{"compound": "amorphous SiO2 with a methylated surface, used as a model of SiOCH, having 2.8 Si-CH3 and 1.4 OH per square nanometer", "system": "bis(diethylamino)silane adsorbed, 1.45 nm² cell", "method": "rev-vdW-DF2//r2SCAN+rVV10", "remark": "not checked against measurements; one patch of a glass that a learned potential made; the slab may have a lower form", "ΔE_ads for the molecularly adsorbed state (negative = stable) [eV]": -0.96}
{"compound": "Cu(111) (clean surface)", "system": "RuO4 adsorbed on a full inhibitor layer of benzotriazole (bound by benzotriazole → C6H4N3* + ½ H2; 4.7 per nm²), less one molecule per cell,, 1.48 nm² cell", "method": "optB88-vdW//r2SCAN+rVV10", "remark": "not checked against measurements; it binds more strongly between the inhibitors; the adsorbed precursor is ionized, so this holds only at about one per cell", "ΔE_ads for the molecularly adsorbed state (negative = stable) [eV]": -0.67}